DFT results

Calculations on a substitutional oxygen dopant (O_Ge) in diamond-cubic germanium (μ_tot(q = -1) = 1 μB, μ_tot(q = -2) = 0 μB) with DD-r²SCAN (remark: it has rearranged away from the named sites; such barriers missed their lab check, and real ones can be far lower) yield a height of the crossing point above the initial-state minimum in the configuration coordinate diagram, electron capture at q = -1 of 0.00 eV, a Marcus electron-capture barrier, q = -1 of 0.00 eV and an Eb (Marcus), hole capture, q = -2 of 0.40 eV. With ωB97M-V//PBE0-D3(BJ), we obtain for the gas-phase reaction Rh(acac)3 → Rh(acac)2(CH3) + CH3C(O)CHCO (acac: acetylacetonate) (remark: this method missed its lab check on main-group barriers; a bond opens before this saddle, over an unknown barrier) an activation enthalpy ΔH‡ at 298 K, one step of 242.2 kJ mol⁻¹. Calculations on an O vacancy holding one H (charge 0; as H on metal; the missing O was bonded to 1 In and 2 Zn; nearest metals Zn at 1.9 Å, In at 2.4 Å, Zn at 2.9 Å, Ga at 3.1 Å and Ga at 3.4 Å) in amorphous InGaZnO4 of low density (5.24 g/cm³) with HSE06 on r²SCAN geometries (remark: not checked against measurements; a learned potential made the glass; the structure isn't a minimum in HSE06; this form is never the stable one in HSE06) yield a standard deviation of the full EPR spectrum due to In, Ga and H hyperfine splittings of 50.1 mT, a square root of the second central moment of the full EPR spectrum due to In, Ga and H hyperfine interactions without the nucleus contributing most of 34.2 mT and an unpaired-spin participation ratio relative to the cell size (about 170 atoms) of 0.038. With RPBE on r²SCAN geometries, we obtain for 1/2[1-10](111) slip in CoSi2 (cobalt disilicide) (Fm-3m) (interplanar spacing at the slip plane 1.52 Å, 3% tensile strain normal to the slip plane, work against the constant normal stress included) (remark: not checked against measurements) an unstable stacking fault energy γ_usf with in-plane relaxation also allowed of 1425 mJ/m². With rev-vdW-DF2, we obtain for the reaction MoO2(acac)2* + O* → MoO2(CH3C(O)CC(CH3)O)(acac)* + OH* on Mo(110) (acac: acetylacetonate) a C–H distance in the transition state, breaking bond of 1.60 Å, a r(H···O) of the newly forming bond in the transition structure of 1.20 Å, a magnitude of the imaginary frequency at the transition state in the rigid-slab approximation of 1361 cm^-1, a net Bader charge on the adsorbate in the activated complex of -3.52 e and a ZPE correction to Ea,fwd of -0.14 eV. Calculations on CH3C-covered W(110) (in-plane cell area 1.14 nm²) with optB88-vdW//rev-vdW-DF2 (remark: the surface itself rearranges; a forced packing, past saturation) yield an adlayer formation energy per adsorbate at 14.1/nm², with gaseous CH4 and H2 as reference states of 2.75 eV. With r²SCAN+rVV10, we obtain for t-phase ZrO2 (P42/nmc) with 6.25% Lu (cation-site basis) and 1.56% compensating O vacancies (O-site basis) (lattice-matched to the polar phase's (001) plane under -2% biaxial strain, own minimum-energy orientation, cation disorder from a single Zr30Lu2O63 SQS) an effective coordination number of Lu of 7.6, an average bond length lav of Lu of 2.270 Å, an effective coordination number of Zr of 6.9, an average bond length lav of Zr of 2.150 Å, an effective coordination number of O of 3.5 and an average bond length lav of O of 2.157 Å. With r²SCAN, we obtain for a Ga atom (bonded to 5 O; 3.56 Å from the defect) at an O vacancy holding one H (charge -1; as H on metal; the missing O was bonded to 3 Ga; nearest metals Ga at 2.1 Å, Ga at 2.2 Å, Ga at 2.3 Å, Ga at 3.1 Å and Ga at 3.7 Å) in amorphous InGaO_x (In/Ga = 1/5) (remark: not checked against measurements; a learned potential made the glass; metals trap two of the electrons, and in HSE06 such forms are almost never as stable as charge +1; includes a lasting rearrangement of the glass; without the cell's charged background, about 0.2 eV higher per unit of positive charge; with the core hole its sign may differ) an initial-state Ga 1s core-level shift (CLS) from the mean Ga binding energy in the defect-free film of -0.03 eV and an initial-state Ga 1s core-level binding energy shift relative to the same atom in the defect-free structure of -0.21 eV. Calculations on OH⁻-mediated Ge–Si bond scission in the SiGe model cluster Ge(SiH3)3-SiH3 in water (3 additional explicit water molecules, 1 M etchant, direct pathway without adduct formation) with r²SCAN-D4/SMD//B3LYP-D4 (remark: this method missed its lab check; in ωB97M-V/SMD it lies below a neighboring minimum, so is no barrier from that side) yield a ΔG‡ of the first step (concerted Ge–O formation and Ge–Si cleavage) measured from the separated reactants at 25 °C of 122.5 kJ mol⁻¹. Calculations on a substrate-free Hf0.5Zr0.5O2 film 8 cation layers thick, cut parallel to the (-101) plane of the monoclinic P21/c crystal (Hf planes alternating with Zr planes, HCl coverage: 3 per 35 Å² cell on each face) with r²SCAN+rVV10 (remark: the same calculation in HSE06 missed its lab check; sensitive to the arrangement of H; the k-mesh can miss a band edge) yield an IE from the bulk valence band edge (two-face mean) of 8.45 eV. Calculations on the gas-phase reaction Ti(NHMe)4 → TiH(NHMe)3 + HN=CH2 with ωB97M(2)//ωB97M-V (remark: not checked against measurements; the saddle lies below the separated products) yield a ΔH‡_298K for a single step of 182.2 kJ mol⁻¹. Calculations on a fluorine-for-carbon substitution adjacent to fluorine at an interstitial site (F_C–F_i) in 4H-silicon carbide (P6_3mc) (4H polytype, charge 0, on the C site with 4 Si at 1.89 Å, atom: F with 2 Si at 1.76 to 1.82 Å and 1 F at 2.04 Å, part of the defect) with PBEsol ΔSCF on r²SCAN geometries (remark: such values missed their lab check, which had only other elements; less sure, as charge may have moved towards the hole) yield a F 1s core-level shift with respect to F_C in the +1 charge state of -1.01 eV. With r²SCAN, we obtain for a free-standing (100) slab, 0.77 nm thick, of Ir (iridium) (Fm-3m) (4-monolayer film, J ∥ [011], 300 K) (remark: not checked against measurements) a Sharvin conductance per unit width of 22.1 G₀/nm, an area-specific ballistic conductance G_bal/A of 2.22 ×10¹⁵ S/m², an area-normalized ballistic conductance relative to bulk of 1.11 and a σ/σ_bulk (same constant τ) of 0.769. Calculations on *CO2 → *CO + *O on Ru(0001) predosed with oxygen to 11.8 atoms nm⁻² (in-plane cell area 1.02 nm²) with harmonic transition-state theory on r²SCAN+rVV10//rev-vdW-DF2 (remark: the same calculation in rev-vdW-DF2 missed its lab check on clean surfaces' barriers) yield a log10(k1/s⁻¹), forward step, T = 200 °C of -2.3, a log10(k1/s⁻¹), forward step, T = 300 °C of 0.0, a log10(k1/s⁻¹), forward step, T = 400 °C of 1.6, a log₁₀(k_−1/s⁻¹), reverse step, per site with θ = 1 for each reacting adsorbate, T = 300 °C of -0.8 and a base-10 logarithm of the reaction probability per incident gas molecule at 300 °C, if not blocked by the layer of -11.8. Calculations on ion-pair production in the gas phase (e + ZrF3Cl → ZrF2Cl⁺ + F⁻ + e) with CCSD(T)//ωB97X-D3(BJ) (remark: not checked against measurements) yield a thermochemical onset at 0 K of 11.27 eV. Calculations on the bond scission of adsorbed RhO(CH2CHCHCH2) that gives Rh(CH2CHCHCH2)* and O* on rhodium (111) with harmonic transition-state theory on r²SCAN+rVV10//rev-vdW-DF2 (remark: the same calculation in rev-vdW-DF2 missed its lab check on barriers; the saddle has no imaginary mode on a rigid slab; DFT didn't follow the whole path; the slab's lower magnetic state isn't used) yield a log10(k1/s⁻¹), forward step, T = 200 °C of 12.3, a log10(k1/s⁻¹), forward step, T = 300 °C of 12.4, a log10(k1/s⁻¹), forward step, T = 400 °C of 12.4 and a log₁₀(k_−1/s⁻¹), reverse step, per site with θ = 1 for each reacting adsorbate, T = 300 °C of 10.9.